Computed values

Q: What does DFT (PBEsol) give for Ga2AlAsTe3 (Cm)?
A: The computed E_gap is 0.2 eV.

Task: estimate the LAK result for trigonal Bi2Pb2S5 (P-3m1, No. 164).
Answer: directional harmonic mean hole mass ⟨1/mh*⟩⁻¹ 0.645 mₑ

Task: estimate the HSE06 hybrid DFT result for monoclinic Cd8O2S5Se (Pm, No. 6).
Answer: volume 23 Å³ per atom

Q: What does GW (G0W0@r²SCAN) give for the (100) surface of orthorhombic AlGaSb2 (Pmn2_1, No. 31) (13.0 Å film)?
A: The computed direct band gap is 1.976 eV.